Calculated properties

* NaCrSe2 in C2/m: DFT-HSE06 (remark: not the ground state) maximum spin magnetic moment on a single atom 3.177 Bohr magnetons; vs experiment: NaCrSe2 (R-3m): ordered moment = 2.36 μB (for Cr, powder neutron diffraction)
* MgCoO2 in Pmc2_1, no. 26, -1.5% biaxial strain in the (001) plane: DFT-PBEsol maximum spin magnetic moment on a single atom 2.264 Bohr magnetons, strain-induced change in total energy 3.056 meV atom⁻¹, half-trace of the in-plane stress tensor (compression negative) -2.698 GPa